First-principles data

Crystal; Space group; Theory; Result
trigonal Mg2Tl2S5; P-3m1; r2SCAN+rVV10; "density 4.98 g cm⁻³; formation energy with respect to competing phases 66 meV/atom; E_coh 3.47 eV/atom"
rhombohedral Al2Ca2SrO6; R-3m; r2SCAN+rVV10; "density 3.44 g cm⁻³; E_coh 6.10 eV/atom"
monoclinic Cu2GeO3; Cc; DFT-r2SCAN; "density 5.52 g cm⁻³; formation energy with respect to competing phases 182 meV/atom; E_coh 4.35 eV/atom"
monoclinic NbFeS3; P21/m; r2SCAN+rVV10; "density 4.19 g cm⁻³; formation energy with respect to competing phases 90 meV/atom; E_coh 5.10 eV/atom"
tetragonal ZnBaAsF; P4/nmm; DFT-r2SCAN; "density 5.75 g cm⁻³; formation energy with respect to competing phases -25 meV/atom; E_coh 3.93 eV/atom"
orthorhombic Ga3Y2Ge; Pmm2; r2SCAN+rVV10; "density 6.26 g cm⁻³; formation energy with respect to competing phases -4 meV/atom; E_coh 4.42 eV/atom; DOS at E_F 0.29 per eV per atom"
cubic Ti7InNi16O32; P-43m; DFT-HSE06; "density 5.40 g cm⁻³; formation energy with respect to competing phases 24 meV/atom"
K2CdGeS4; I-42m; r2SCAN+rVV10; "density 3.40 g cm⁻³; formation energy with respect to competing phases -5 meV/atom; E_coh 3.48 eV/atom"
Cu24Al7Ge; Imm2; DFT-r2SCAN; "density 7.67 g cm⁻³; formation energy with respect to competing phases 5 meV/atom; E_coh 4.00 eV/atom; DOS at E_F 0.30 per eV per atom"
triclinic Nb24CrLa7O72; P1; DFT-r2SCAN; "density 5.03 g cm⁻³; formation energy with respect to competing phases 35 meV/atom; E_coh 6.81 eV/atom"
cubic In27AsP26; F-43m; r2SCAN+rVV10; "density 4.79 g cm⁻³; formation energy with respect to competing phases 1 meV/atom; E_coh 3.44 eV/atom"
Sc4SeS4; C2/m; r2SCAN+rVV10; "density 3.56 g cm⁻³; formation energy with respect to competing phases 45 meV/atom; E_coh 5.69 eV/atom; DOS at E_F 0.42 per eV per atom"